Computed values

Compound	Space group	Functional	Result
triclinic C$_{13}$H$_{9}$BCl$_{3}$N	P$\bar{1}$	r2SCAN+rVV10 shifted to the HSE06 gap	refractive index at 589 nm (at 49° from b) 1.65; refractive index at 589 nm (at 25° from a) 2.12; refractive index at 589 nm (at 44° from c) 2.49
cubic Ra$_{2}$CmTaO$_{6}$	Fm$\bar{3}$m	r²SCAN	electrons per atom (filled shells, Cm 6d) 1.4; band centre from the valence band top (filled shells, Cm 6d) -3.61 eV; electrons per atom (filled shells, Cm 5f) 7.1; band centre from the valence band top (filled shells, Cm 5f) -0.99 eV; electrons per atom (filled shells, Ta 5d) 2.4; band centre from the valence band top (filled shells, Ta 5d) -4.26 eV